Q: What does r²SCAN give for YCu3Al2 [Cmmm]?
A: The nearest neighbours (Cu–Cu) is 2.50 Å, the nearest neighbours (Cu–Al) is 2.55 Å and the nearest neighbours (Y–Cu) is 2.95 Å.

Task: estimate the r²SCAN+rVV10 result for NaTl3Pu2Se6 [C2/m, #12].
Answer: nearest neighbours (Pu–Se) 2.81 Å, nearest neighbours (Na–Se) 2.98 Å and nearest neighbours (Tl–Se) 3.20 Å

Q: What does r²SCAN give for Zr3N2 [P-3m1, #164]?
A: The nearest neighbours (Zr–N) is 2.27 Å.

Q: What does r²SCAN give for Ac2OsO6 [P21/c]?
A: The nearest neighbours (Os–O) is 1.89 Å and the nearest neighbours (Ac–O) is 2.49 Å.

Q: What does r²SCAN give for ZrPt8Al2 [Immm, #71]?
A: The nearest neighbours (Pt–Al) is 2.54 Å and the nearest neighbours (Zr–Pt) is 2.72 Å.

Task: estimate the r²SCAN+rVV10 result for Ag2RhBr6 [P-31m, #162].
Answer: nearest neighbours (Rh–Br) 2.49 Å and nearest neighbours (Ag–Br) 2.79 Å

Q: What does r²SCAN give for CoTa3S6 [P6_322, #182]?
A: The nearest neighbours (Co–S) is 2.41 Å and the nearest neighbours (Ta–S) is 2.47 Å.

Task: estimate the r²SCAN+U result for EuVSiO5 [P-1, #2].
Answer: nearest neighbours (Si–O) 1.63 Å, nearest neighbours (V–O) 1.79 Å and nearest neighbours (Eu–O) 2.36 Å

Q: What does r²SCAN+rVV10 give for C16H21ClNRu [P-1, #2]?
A: The nearest neighbours (N–H) is 1.02 Å, the nearest neighbours (H–C) is 1.08 Å, the nearest neighbours (C–C) is 1.39 Å, the nearest neighbours (N–Ru) is 2.08 Å and the nearest neighbours (H–Cl) is 2.39 Å.

Q: What does r²SCAN+rVV10 give for C12H32Br2CuO10 [P-1, #2]?
A: The nearest neighbours (H–O) is 0.97 Å, the nearest neighbours (H–C) is 1.10 Å, the nearest neighbours (C–O) is 1.42 Å, the nearest neighbours (Cu–O) is 1.92 Å and the nearest neighbours (Cu–Br) is 2.39 Å.

Task: estimate the r²SCAN result for Mg2PdSn [P4/mmm, #123].
Answer: nearest neighbours (Mg–Pd) 2.74 Å and nearest neighbours (Mg–Sn) 3.18 Å

Q: What does r²SCAN give for Y2NiPd [P2_1/m, #11]?
A: The nearest neighbours (Ni–Ni) is 2.64 Å, the nearest neighbours (Y–Ni) is 2.78 Å and the nearest neighbours (Pd–Pd) is 2.82 Å.

Task: estimate the r²SCAN result for La12Fe2In3 [I4/mmm].
Answer: nearest neighbours (Fe–Fe) 2.38 Å, nearest neighbours (La–Fe) 3.05 Å and nearest neighbours (La–In) 3.36 Å

Q: What does r²SCAN give for Pd12CuAl3 [P4/mmm, #123]?
A: The nearest neighbours (Pd–Al) is 2.72 Å, the nearest neighbours (Pd–Cu) is 2.72 Å and the nearest neighbours (Pd–Pd) is 2.72 Å.

Q: What does r²SCAN give for Sr2Pt6SbAs [Pmmn]?
A: The nearest neighbours (Pt–As) is 2.44 Å, the nearest neighbours (Pt–Sb) is 2.58 Å and the nearest neighbours (Sr–Pt) is 3.17 Å.

Task: estimate the r²SCAN result for Cu3SiS4 [Pmn2_1, #31].
Answer: nearest neighbours (Si–S) 2.15 Å and nearest neighbours (Cu–S) 2.26 Å